Computed values

When Ru2O5 (C2/c, No. 15) is calculated with PBEsol+DMFT, the largest lasting moment of a d shell in the paramagnet is 0.313 μB and the largest instantaneous moment of a d shell is 1.704 μB.
We ran PBEsol+DMFT on C14 HfFe2 (10-10) (film thickness 8.4 Å) and found that its largest lasting moment of a d shell in the paramagnet is 2.045 μB, its largest instantaneous moment of a d shell is 2.460 μB and its mass enhancement of the quasiparticles is 2.820.
We ran PBEsol+DMFT on Ni substituting for Pt in A15 Nb3Pt (Pm-3n) (12.5% Ni) and found that its largest lasting moment of a d shell in the paramagnet is 0.161 μB and its largest instantaneous moment of a d shell is 1.740 μB.
We ran PBEsol+DMFT on N substituting for O in GdNiO3 (R-3c) (8.33% N) and found that its largest lasting moment of a d shell in the paramagnet is 0.537 μB and its largest instantaneous moment of a d shell is 1.328 μB.
We ran PBEsol+DMFT on corundum-type Ti2O3 and found that its largest lasting moment of a d shell in the paramagnet is 0.158 μB, its largest instantaneous moment of a d shell is 1.330 μB and its mass enhancement of the quasiparticles is 1.358.
When the (100) surface of CoPdNi2 (I-4m2) (5.4 Å film) is calculated with PBEsol+DMFT, the largest lasting moment of a d shell in the paramagnet is 1.852 μB and the largest instantaneous moment of a d shell is 1.956 μB.
When La(Mo) in A15 Mo3Ir (1/24 substitution) is calculated with PBEsol+DMFT, the largest lasting moment of a d shell in the paramagnet is 0.152 μB and the largest instantaneous moment of a d shell is 1.784 μB.
When TiNiAl2 (P4/mmm) is calculated with PBEsol+DMFT, the largest lasting moment of a d shell in the paramagnet is 0.247 μB, the largest instantaneous moment of a d shell is 1.658 μB and the mass enhancement of the quasiparticles is 1.247.
When neutral V(Fe) (site 1 of 3) in Fe5NiB6 (Amm2, No. 38) (36-atom supercell) is calculated with PBEsol+DMFT, the largest lasting moment of a d shell in the paramagnet is 0.748 μB and the largest instantaneous moment of a d shell is 1.836 μB.
We ran PBEsol+DMFT on a two-dimensional crystal of NbFeS5 (P2_1/m, No. 11) (2-layer-thick film) and found that its largest lasting moment of a d shell in the paramagnet is 1.174 μB, its largest instantaneous moment of a d shell is 1.953 μB and its mass enhancement of the quasiparticles is 2.252.
When MnFe2Co3 (P4/mmm, No. 123) is calculated with PBEsol+DMFT, the largest lasting moment of a d shell in the paramagnet is 3.402 μB and the largest instantaneous moment of a d shell is 3.594 μB.
When PdPbF6 (R-3m, No. 166) is calculated with PBEsol+DMFT, the largest lasting moment of a d shell in the paramagnet is 0.056 μB and the largest instantaneous moment of a d shell is 1.010 μB.
We ran PBEsol+DMFT on neutral V(Se) (next to 3 W) in W3MoSe6Te2 (Imm2, No. 44) (24-atom supercell) and found that its largest lasting moment of a d shell in the paramagnet is 0.038 μB and its largest instantaneous moment of a d shell is 1.757 μB.
When Pd2In (Pnma, No. 62) is calculated with PBEsol+DMFT, the largest lasting moment of a d shell in the paramagnet is 0.016 μB, the largest instantaneous moment of a d shell is 0.669 μB and the mass enhancement of the quasiparticles is 1.024.
When ScRhGe (Pnma, No. 62) is calculated with PBEsol+DMFT, the largest lasting moment of a d shell in the paramagnet is 0.043 μB and the largest instantaneous moment of a d shell is 1.193 μB.
When Ru(Co) (site 1 of 3) in Co3NiAl3 (R3m, No. 160) (16.7% Ru substitution) is calculated with PBEsol+DMFT, the largest lasting moment of a d shell in the paramagnet is 0.773 μB and the largest instantaneous moment of a d shell is 1.567 μB.
When the (010) surface of Zr2FeSi2 (C2/m) (7.7 Å film) is calculated with PBEsol+DMFT, the largest lasting moment of a d shell in the paramagnet is 1.938 μB and the largest instantaneous moment of a d shell is 2.326 μB.
We ran PBEsol+DMFT on FeCo7 (Fm-3m) and found that its largest lasting moment of a d shell in the paramagnet is 1.943 μB and its largest instantaneous moment of a d shell is 2.433 μB.
We ran PBEsol+DMFT on Zn substituting for Ni in Zr5NiSb3 (P63/mcm) (1 in 4) and found that its largest lasting moment of a d shell in the paramagnet is 0.072 μB and its largest instantaneous moment of a d shell is 1.046 μB.
We ran PBEsol+DMFT on the (101) surface of V6Ga2C (I4/mmm) (4.4 Å film) and found that its largest lasting moment of a d shell in the paramagnet is 0.591 μB, its largest instantaneous moment of a d shell is 2.023 μB and its mass enhancement of the quasiparticles is 1.475.
We ran PBEsol+DMFT on Ag(Ge) in L12 Fe3Ge (25% Ag substitution) and found that its largest lasting moment of a d shell in the paramagnet is 1.645 μB and its largest instantaneous moment of a d shell is 2.258 μB.
We ran PBEsol+DMFT on KCrS2 (11-20) (P-3m1, No. 164) (film thickness 3.6 Å) and found that its largest lasting moment of a d shell in the paramagnet is 2.893 μB and its largest instantaneous moment of a d shell is 3.198 μB.
We ran PBEsol+DMFT on neutral Vac(P) in MnVP2O8F2 (P-1, No. 2) (28-atom supercell) and found that its largest lasting moment of a d shell in the paramagnet is 2.119 μB and its largest instantaneous moment of a d shell is 2.527 μB.
When N(O) (4-fold site) in La2Nb2O5S2 (I4/mmm, No. 139) (10% N substitution) is calculated with PBEsol+DMFT, the largest lasting moment of a d shell in the paramagnet is 0.289 μB and the largest instantaneous moment of a d shell is 1.490 μB.